Computed values

| compound | symmetry | case | functional | ionization potential [eV] |
|---|---|---|---|---|
| chalcopyrite MgSiSb2 | - | (110) surface | r2SCAN+rVV10 | 5.1 |
| barium tritelluride | P-421m, No. 113 | (100) surface | r²SCAN | 5.3 |
| Na2BrCl | R-3m, No. 166 | (10-14) surface | r²SCAN | 6.5 |
| AgZnPO4 | P63 | (10-10) surface | r²SCAN | 6.2 |